According to r²SCAN, Ba3Au3Zn8 in Immm has an imaginary part of the dielectric constant due to interband transitions at 3 eV of 9.9 and an imaginary part of the dielectric constant due to interband transitions at 5 eV of 5.0. At the r²SCAN level, Co9 Mo1 Ta2 in #123 shows an imaginary part of the dielectric constant due to interband transitions at 0.5 eV of 26, an imaginary part of the dielectric constant due to interband transitions at 0.75 eV of 26, an imaginary part of the dielectric constant due to interband transitions at 1 eV of 33, an imaginary part of the dielectric constant due to interband transitions at 1.25 eV of 42, an imaginary part of the dielectric constant due to interband transitions at 1.5 eV of 47 and an imaginary part of the dielectric constant due to interband transitions at 2 eV of 50. According to r²SCAN, Ga1 La1 Pd2 Zn1 in #119 has an imaginary part of the dielectric constant due to interband transitions at 3 eV of 10 and an imaginary part of the dielectric constant due to interband transitions at 5 eV of 4.9. According to r²SCAN, MgRh in C2/m has an imaginary part of the dielectric constant due to interband transitions at 3 eV of 11 and an imaginary part of the dielectric constant due to interband transitions at 5 eV of 6.7. At the r²SCAN level, antiperovskite Mn3IrN in Pm-3m shows an imaginary part of the dielectric constant due to interband transitions at 3 eV of 17 and an imaginary part of the dielectric constant due to interband transitions at 5 eV of 7.8. According to r2SCAN+rVV10, Ga2 Nb2 S6 Ta1 in #155 has an imaginary part of the dielectric constant due to interband transitions at 0.5 eV of 4.8, an imaginary part of the dielectric constant due to interband transitions at 0.75 eV of 5.5, an imaginary part of the dielectric constant due to interband transitions at 1 eV of 1.9, an imaginary part of the dielectric constant due to interband transitions at 1.25 eV of 0.40, an imaginary part of the dielectric constant due to interband transitions at 1.5 eV of 0.17 and an imaginary part of the dielectric constant due to interband transitions at 2 eV of 6.1. At the r²SCAN level, Ag3 Al1 Sr1 in #63 shows an imaginary part of the dielectric constant due to interband transitions at 0.5 eV of 92, an imaginary part of the dielectric constant due to interband transitions at 0.75 eV of 70, an imaginary part of the dielectric constant due to interband transitions at 1 eV of 43, an imaginary part of the dielectric constant due to interband transitions at 1.25 eV of 29, an imaginary part of the dielectric constant due to interband transitions at 1.5 eV of 21 and an imaginary part of the dielectric constant due to interband transitions at 2 eV of 13. At the r²SCAN level, CaScSe2 in R-3m shows an imaginary part of the dielectric constant due to interband transitions at 0.5 eV of 0.89, an imaginary part of the dielectric constant due to interband transitions at 0.75 eV of 0.53, an imaginary part of the dielectric constant due to interband transitions at 1 eV of 0.66, an imaginary part of the dielectric constant due to interband transitions at 1.25 eV of 7.0, an imaginary part of the dielectric constant due to interband transitions at 1.5 eV of 4.0 and an imaginary part of the dielectric constant due to interband transitions at 2 eV of 1.9. At the r²SCAN level, Au1 Co1 Y2 in #123 shows an imaginary part of the dielectric constant due to interband transitions at 0.5 eV of 34, an imaginary part of the dielectric constant due to interband transitions at 0.75 eV of 24, an imaginary part of the dielectric constant due to interband transitions at 1 eV of 36, an imaginary part of the dielectric constant due to interband transitions at 1.25 eV of 18, an imaginary part of the dielectric constant due to interband transitions at 1.5 eV of 14 and an imaginary part of the dielectric constant due to interband transitions at 2 eV of 13. According to r²SCAN, Al2 Ba1 Sr1 in #38 has an imaginary part of the dielectric constant due to interband transitions at 0.5 eV of 28, an imaginary part of the dielectric constant due to interband transitions at 0.75 eV of 18, an imaginary part of the dielectric constant due to interband transitions at 1 eV of 16, an imaginary part of the dielectric constant due to interband transitions at 1.25 eV of 18, an imaginary part of the dielectric constant due to interband transitions at 1.5 eV of 16 and an imaginary part of the dielectric constant due to interband transitions at 2 eV of 9.8. According to r²SCAN, ThNi2P2 in P4/nmm has an imaginary part of the dielectric constant due to interband transitions at 0.5 eV of 47, an imaginary part of the dielectric constant due to interband transitions at 0.75 eV of 29, an imaginary part of the dielectric constant due to interband transitions at 1 eV of 22, an imaginary part of the dielectric constant due to interband transitions at 1.25 eV of 18, an imaginary part of the dielectric constant due to interband transitions at 1.5 eV of 20 and an imaginary part of the dielectric constant due to interband transitions at 2 eV of 20. At the r²SCAN level, P1 Se1 Y2 in #141 shows an imaginary part of the dielectric constant due to interband transitions at 0.5 eV of 6.1, an imaginary part of the dielectric constant due to interband transitions at 0.75 eV of 14, an imaginary part of the dielectric constant due to interband transitions at 1 eV of 5.6, an imaginary part of the dielectric constant due to interband transitions at 1.25 eV of 2.5, an imaginary part of the dielectric constant due to interband transitions at 1.5 eV of 1.4 and an imaginary part of the dielectric constant due to interband transitions at 2 eV of 0.71. According to r²SCAN, Ni6 Sc1 Si6 in #191 has an imaginary part of the dielectric constant due to interband transitions at 3 eV of 15 and an imaginary part of the dielectric constant due to interband transitions at 5 eV of 14. At the r²SCAN level, Cr1 Ge1 Ru1 V1 in #216 shows an imaginary part of the dielectric constant due to interband transitions at 0.5 eV of 20, an imaginary part of the dielectric constant due to interband transitions at 0.75 eV of 22, an imaginary part of the dielectric constant due to interband transitions at 1 eV of 21, an imaginary part of the dielectric constant due to interband transitions at 1.25 eV of 23, an imaginary part of the dielectric constant due to interband transitions at 1.5 eV of 15 and an imaginary part of the dielectric constant due to interband transitions at 2 eV of 25. At the r²SCAN level, In2 Pd3 Ti1 in #65 shows an imaginary part of the dielectric constant due to interband transitions at 0.5 eV of 79, an imaginary part of the dielectric constant due to interband transitions at 0.75 eV of 41, an imaginary part of the dielectric constant due to interband transitions at 1 eV of 30, an imaginary part of the dielectric constant due to interband transitions at 1.25 eV of 28, an imaginary part of the dielectric constant due to interband transitions at 1.5 eV of 23 and an imaginary part of the dielectric constant due to interband transitions at 2 eV of 20. At the r²SCAN level, ScPd4CuGa2 in P4/mmm shows an imaginary part of the dielectric constant due to interband transitions at 0.5 eV of 57, an imaginary part of the dielectric constant due to interband transitions at 0.75 eV of 33, an imaginary part of the dielectric constant due to interband transitions at 1 eV of 14, an imaginary part of the dielectric constant due to interband transitions at 1.25 eV of 7.4, an imaginary part of the dielectric constant due to interband transitions at 1.5 eV of 7.8 and an imaginary part of the dielectric constant due to interband transitions at 2 eV of 16.